Calculated properties

Formula  Symmetry  Case  Functional  Result  experiment
Co3Ir5Nb4  P2/m  -  GGA-PBEsol  theoretical density 14.48 g/cm3; mean nearest-neighbor separation 2.556 angstrom; a-axis lattice constant 4.845 angstrom; lattice parameter b 5.129 angstrom; unit-cell edge length c 6.970 angstrom; β (conventional cell) 91.65 deg  -
L12 Co3Nb  Pm-3m  -  r²SCAN  theoretical density 9.587 g/cm3; mean nearest-neighbor separation 2.547 angstrom; a-axis lattice constant 3.602 angstrom; ⟨d_NN⟩ (Co site, 12-fold coordination) 2.547 angstrom  -
Zr3Sb  Pm-3m  -  r²SCAN  theoretical density 7.435 g/cm3; mean nearest-neighbor separation 3.149 angstrom; a-axis lattice constant 4.453 angstrom; ⟨d_NN⟩ (Zr site, 12-fold coordination) 3.149 angstrom  -
C3Ge2Si  P3m1  -  r²SCAN  theoretical density 5.093 g/cm3; mean nearest-neighbor separation 1.926 angstrom; a-axis lattice constant 3.180 angstrom; unit-cell edge length c 7.794 angstrom; ⟨d_NN⟩ (C site, 4-fold coordination) 1.948 angstrom  -
GaHfNiPt  P-6m2  -  r²SCAN  theoretical density 13.31 g/cm3; mean nearest-neighbor separation 2.564 angstrom; a-axis lattice constant 4.158 angstrom; unit-cell edge length c 8.362 angstrom; first-shell ⟨d⟩ at the Hf site 2.851 angstrom  -
MnNi7  Fm-3m  -  r²SCAN  theoretical density 8.931 g/cm3; mean nearest-neighbor separation 2.483 angstrom; a-axis lattice constant 7.023 angstrom; ⟨d_NN⟩ (Mn site, 12-fold coordination) 2.483 angstrom  -
Cd2HgMgTe4  Pmm2  -  HSE  theoretical density 5.705 g/cm3; mean nearest-neighbor separation 2.820 angstrom; a-axis lattice constant 4.631 angstrom; lattice parameter b 9.237 angstrom; unit-cell edge length c 6.533 angstrom; ⟨d_NN⟩ (Te site, 4-fold coordination) 2.831 angstrom  -
zinc-blende CdSe  F-43m  +1% uniaxial strain along [110]  r²SCAN  theoretical density 5.482 g/cm3; mean nearest-neighbor separation 2.659 angstrom; distance from cadmium to the closest atom in its first coordination shell 2.659 angstrom; maximum distance from Cd to its first-shell neighbors 2.662 angstrom; strain averaged over the two transverse directions -0.366 %  unstrained CdSe (zincblende, F-43m): density = 5.74 g/cm³ (300 K)
AgAl2CuTe4  I-42m  -  r²SCAN  theoretical density 5.273 g/cm3; mean nearest-neighbor separation 2.618 angstrom; a-axis lattice constant 6.094 angstrom; unit-cell edge length c 12.48 angstrom; ⟨d_NN⟩ (Te site, 4-fold coordination) 2.662 angstrom  -
ZrSn3S7Se  R3m  -  r²SCAN  theoretical density 4.278 g/cm3; mean nearest-neighbor separation 2.593 angstrom; a-axis lattice constant 7.461 angstrom; unit-cell edge length c 18.14 angstrom; ⟨d_NN⟩ (Zr site, 6-fold coordination) 2.595 angstrom  -
PtTaTiW  F-43m  -  r²SCAN  theoretical density 15.65 g/cm3; mean nearest-neighbor separation 2.756 angstrom; a-axis lattice constant 6.366 angstrom; ⟨d_NN⟩ (Pt site, 8-fold coordination) 2.756 angstrom  -
chalcopyrite Sb2SnZn  -  -  r²SCAN  theoretical density 5.626 g/cm3; mean nearest-neighbor separation 2.693 angstrom; a-axis lattice constant 6.311 angstrom; unit-cell edge length c 12.67 angstrom; average distance d_avg from Sb to the 4 nearest atoms 2.740 angstrom  density = 5.752 g/cm³ (chalcopyrite, X-ray), a = 6.273, c = 12.546 Å (chalcopyrite, 298 K)
CuNi2Si  I4/mmm  -  r²SCAN  theoretical density 8.091 g/cm3; mean nearest-neighbor separation 2.437 angstrom; a-axis lattice constant 3.634 angstrom; ⟨d_NN⟩ (Si site, 12-fold coordination) 2.481 angstrom  -
As2MgPbSn  Cm  -  GGA-PBEsol  theoretical density 6.695 g/cm3; mean nearest-neighbor separation 2.768 angstrom; average distance d_avg from Sn to the 3 nearest atoms 2.753 angstrom; average distance d_avg from Pb to the 3 nearest atoms 2.851 angstrom  -
CdMg2S2Se2Zn  Amm2  -  r²SCAN  theoretical density 3.845 g/cm3; mean nearest-neighbor separation 2.449 angstrom; a-axis lattice constant 4.085 angstrom; lattice parameter b 8.226 angstrom; unit-cell edge length c 11.53 angstrom; average distance d_avg from Se to the 4 nearest atoms 2.548 angstrom  -
zinc-blende InP  F-43m  +1% biaxial strain in the (110) plane  HSE  theoretical density 4.649 g/cm3; mean nearest-neighbor separation 2.562 angstrom; distance from phosphorus to the closest atom in its first coordination shell 2.562 angstrom; maximum distance from P to its first-shell neighbors 2.572 angstrom; perpendicular strain ε_⊥ along the (110) normal -0.648 %  unstrained InP (F-43m): density = 4.79 g/cm³ (theoretical density)
SbTiZr  P4/nmm  -  r²SCAN  theoretical density 7.030 g/cm3; mean nearest-neighbor separation 2.848 angstrom; a-axis lattice constant 3.951 angstrom; unit-cell edge length c 7.894 angstrom; ⟨d_NN⟩ (Zr site, 5-fold coordination) 2.940 angstrom  -
PbSnZn2Te4  C2/m  -  r²SCAN  theoretical density 7.126 g/cm3; mean nearest-neighbor separation 2.967 angstrom; a-axis lattice constant 14.40 angstrom; lattice parameter b 4.276 angstrom; unit-cell edge length c 7.426 angstrom; β (conventional cell) 99.71 deg  -
Fe5Ir  C2/m  -  r²SCAN  theoretical density 10.58 g/cm3; mean nearest-neighbor separation 2.497 angstrom; a-axis lattice constant 9.249 angstrom; lattice parameter b 2.900 angstrom; unit-cell edge length c 5.815 angstrom; β (conventional cell) 108.5 deg  -
CuIn2Sn  Pm  -  GGA-PBEsol  theoretical density 7.931 g/cm3; mean nearest-neighbor separation 2.904 angstrom; β (conventional cell) 90.04 deg  -
O5SeSrZn  C2/c  -  HSE  theoretical density 5.267 g/cm3; mean nearest-neighbor separation 1.892 angstrom; a-axis lattice constant 6.562 angstrom; lattice parameter b 9.181 angstrom; unit-cell edge length c 7.085 angstrom; β (conventional cell) 112.8 deg  -
As2Ga5Sb3  Imm2  -  r²SCAN  theoretical density 5.455 g/cm3; mean nearest-neighbor separation 2.529 angstrom; a-axis lattice constant 4.213 angstrom; lattice parameter b 21.07 angstrom; unit-cell edge length c 5.925 angstrom; ⟨d_NN⟩ (Ga site, 4-fold coordination) 2.578 angstrom  -
RbMgH3  R-3m  -  r²SCAN  theoretical density 2.478 g/cm3; mean nearest-neighbor separation 2.182 angstrom; a-axis lattice constant 5.975 angstrom; unit-cell edge length c 22.00 angstrom; average distance d_avg from Rb to the 12 nearest atoms 3.048 angstrom  -
Ag2CdPt  P4mm  -  r²SCAN  theoretical density 12.60 g/cm3; mean nearest-neighbor separation 2.837 angstrom; a-axis lattice constant 2.951 angstrom; unit-cell edge length c 7.918 angstrom; ⟨d_NN⟩ (Cd site, 12-fold coordination) 2.912 angstrom  -